formula, symmetry, system, functional, remark, CBM effective mass [m0]
KCNS, Pbcm, -, DFT-PBEsol, doubtful: the result may have an error that comes from the set-up or the analysis, 0.92
alpha-caesium lead bromide, -, "+1% [110] uniaxial strain, lateral dimensions fixed", DFT (r2SCAN), "doubtful: differences from other cells or methods may come from unequal k-meshes, smearings or other settings", 0.23